Crystal  Case  Method  Remark  ΔE_vac relative to the adsorbate-free surface [eV]
surface-hydroxylated m-HfO2(-111) (2.3 OH_t and 2.3 OH_br per nm²)  intact adsorbed Sn(NMe2)4, coverage 0.76 per nm²  r2SCAN on r2SCAN+rVV10 geometries  at best metastable, as a reacted form is lower  -0.35
α-cristobalite SiO2(101) with 4.9 single silanols per nm²  adsorbed product of the step O-SiHMe2* + O3 → O-SiMe2(OOOH)* (earlier: SiH2Me2 binds at O-H and loses H as H2), coverage 0.61 per nm²  r2SCAN on r2SCAN+rVV10 geometries  the product may have lower forms  0.07